DFT results

Formula, Space group, Case, expt., Method, Remark, E_vac − E_F [eV]
B2 FeRh, "Pm-3m, no. 221", "(1 1 0) slab, 6.4 Å film", -, optB88-vdW, -, 4.80
TaMoSe4, "Cm, no. 8", "2D sheet, 2 layers", -, DFT-LDA, -, 5.70
B20 RuGe, "P213, no. 198", "(0 0 1) slab, 4.8 Å film", -, DFT (PBEsol), -, 4.80
Ru2Si, "Pnma, no. 62", "(0 0 1) slab, 7.4 Å film", -, optB86b-vdW, -, 4.84
Hf4C3N, "R-3m, no. 166", "(11-20) slab, 4.9 Å film", -, DFT (PBE), -, 3.51
TiH2, -, "slab cut parallel to the (101) plane, about 8 Å thick, with Cl for the outermost H", -, DFT (r2SCAN), -, 3.90
Ge2P2Te, "P-3m1, no. 164", "2D sheet, 2 layers", -, DFT-LDA, -, 5.25
ordered Zr0.5Ti0.5N, "P4/mmm, no. 123", "(1 1 0) slab, 11.0 Å film", -, DFT (PBEsol), -, 2.48
hexagonal VSi2, -, "(0001) slab, 8.4 Å film", VSi2 (P6222): work function = 3.2 eV (298 K), DFT (PBEsol), -, 4.19
RuCoGeSi, P21, "(001) surface, 4.7 Å film", -, DFT (PBEsol), -, 4.83
TiMoC2, "R-3m, no. 166", "(11-20) slab, 6.1 Å film", -, DFT (r2SCAN), -, 4.08
AuZnGa, "P-62m, no. 189", "(10-10) slab, 6.3 Å film", -, DFT (r2SCAN), -, 4.45
WC-type TaN, -, "(11-20) slab, 5.9 Å film", "TaN (phase not stated): work function = 4.3 eV (film, approximate, gate metal)", DFT-LDA, -, 4.59
Ti3NbAl2C2, "P3m1, no. 156", "(11-20) slab, 6.1 Å film", -, DFT (r2SCAN), -, 3.30
PtTe, "R-3m, no. 166", "2D sheet, 3 layers", -, r2SCAN+rVV10, -, 4.76
TiNbO4, -, "(100) film, about 10 Å thick ({110} on the underlying tetragonal axes), with S for the outermost O", -, DFT (PBEsol), -, 5.30
MgTiB4, "P6/mmm, no. 191", "(11-20) slab, 7.5 Å film", -, DFT-LDA, -, 4.69
TiTa3NbC5, "Imm2, no. 44", "(0 1 0) slab, 8.9 Å film", -, DFT-LDA, -, 3.79
Z-phase NbCrN, -, "(1 0 0) slab, 7.5 Å film", -, vdW-DF-cx, "doubtful: the cells may be in different spin or electronic states, so their differences needn't come from the stated change", 3.67
PdNiSi4, "R-3m, no. 166", "(11-20) slab, 7.9 Å film", -, rev-vdW-DF2, -, 4.75
YAl2N3, P21/m, "(100) surface, 16.7 Å film", -, DFT (PBE), -, 3.00
NiCu4, "C2/m, no. 12", "(1 0 0) slab, 10.7 Å film", -, PW91, -, 4.51
As, Cmce, "sheet, 4 layers", As (R-3m): work function = 4.79 eV (photoelectric), rSCAN, -, 4.32
VFe, Pm-3m, "(110) surface, 6.0 Å film", -, DFT (r2SCAN), doubtful, 4.55